Task: estimate the r²SCAN result for a Mg_Si center in 4H-silicon carbide (4H polytype, quasicubic silicon site, -2 charge state).
Answer: off-center displacement of Mg 0.02 Å